DFT results

formula; space group; method; nearest-neighbour bond length d(Si–S) [Å]; nearest-neighbour bond length d(Sb–S) [Å]; nearest-neighbour bond length d(Cs–S) [Å]
CsSbSiS₄; #11; r2SCAN+rVV10; 2.06; 2.51; 3.43